Calculated properties

Compound	Space group	Case	Theory	Remark	Surface formation energy [J/m2]	experiment
monoclinic PrGd$_7$Ga$_8$O$_{24}$	#8	(20$\bar{1}$)-oriented surface	DFT-r2SCAN	-	1.52	-
monoclinic Ge$_2$SiSe$_6$	#15	(110)-oriented surface	r²SCAN+rVV10	-	0.50	-
post-perovskite Fe2O3	Cmcm	(011) surface	r²SCAN+U+rVV10	-	1.08	Fe2O3 (R-3c): mean surface energy 1.357 J/m²
orthorhombic Ca$_2$Ge	-	(210)-oriented surface	r²SCAN+rVV10	-	0.91	-
monoclinic NaAuO$_2$	#14	(100)-oriented surface	DFT-r2SCAN	may be polar	1.80	-
tetragonal BaMn$_2$As$_2$	#139	(001)-oriented surface	DFT-r2SCAN	may be polar	1.25	-
monoclinic Mg$_2$ZnTe$_3$	#9	(33$\bar{1}$)-oriented surface	r²SCAN+rVV10	-	0.45	-
CaC2-type YC$_2$	-	(110)-oriented surface	DFT-PBEsol	-	0.77	-
orthorhombic UTi$_3$Tc$_4$	#47	(102)-oriented surface	DFT-r2SCAN	-	2.44	-
monoclinic Mg$_4$ScAl$_3$Cr$_4$S$_{16}$	#10	(102)-oriented surface	DFT-r2SCAN	-	0.96	-
Pd7B3	P63mc	(30-31) surface	RPBE	-	1.27	-
rhombohedral CuSiPSe	#160	(11$\bar{2}$3)-oriented surface	RPBE	-	0.28	-
monoclinic Rb$_6$AlSb$_3$	#11	(100)-oriented surface	r²SCAN+rVV10	-	0.31	-
kravtsovite (PdAg$_2$S)	-	(010)-oriented surface	DFT-r2SCAN	-	0.72	-
paraelectric LiNbO$_3$	#167	(02$\bar{2}$1)-oriented surface	r²SCAN+rVV10	perhaps lowered by a distortion	1.23	-
tetragonal CaRh$_2$Si$_2$	#139	(103)-oriented surface	DFT-r2SCAN	-	1.44	-
cubic CaMo$_2$O$_4$	#227	(100)-oriented surface	r²SCAN+U+rVV10	-	1.48	-
orthorhombic La$_3$CuO	#63	(001)-oriented surface	DFT-r2SCAN	-	0.76	-
cubic Cs$_2$NaInF$_6$	#225	(111)-oriented surface	DFT-r2SCAN	-	0.41	-
MgPtAl2	Cmcm	(010) surface	DFT-r2SCAN	-	1.11	-
tetragonal Ni$_6$GeSi	#123	(001)-oriented surface, NM calculation	DFT-r2SCAN	-	2.36	-
Ag4(SO4)Te	P213	(210) surface	DFT-r2SCAN	-	0.42	-
cubic Ti$_6$Ni$_7$Ga$_{16}$	#225	(100)-oriented surface, NM calculation	DFT-r2SCAN	-	1.52	-
orthorhombic Zr$_4$Al$_3$Ge	#25	(100)-oriented surface	DFT-r2SCAN	-	1.86	-
tetragonal Zr$_2$Au	#139	(107)-oriented surface	DFT-r2SCAN	-	1.70	-
tetragonal CaSeO$_4$	#88	(112)-oriented surface	DFT-r2SCAN	-	0.62	-
Hf2Be2Ga	P4/mbm	(310) surface	DFT-r2SCAN	-	2.31	-
RbYMnWO6	P21	(001) surface	r²SCAN+U	-	0.43	-
orthorhombic Ge$_5$Te$_4$S	#44	(121)-oriented surface	r²SCAN+rVV10	-	0.39	-
orthorhombic Ba$_4$ZnSi$_3$	#38	(001)-oriented surface	DFT-r2SCAN	-	0.28	-
monoclinic Sc$_5$GeSe$_5$	#12	(010)-oriented surface	DFT-r2SCAN	-	0.54	-
RbHoP2O7	P21/c	(110) surface	r²SCAN+rVV10	perhaps lowered by a distortion	0.62	-